| compound | symmetry | functional | enthalpy of formation [eV per atom] |
|---|---|---|---|
| Y$_6$As$_5$S | C2/m, no. 12 | PET-MAD-S 1.6 (machine-learned potential) | -1.9 |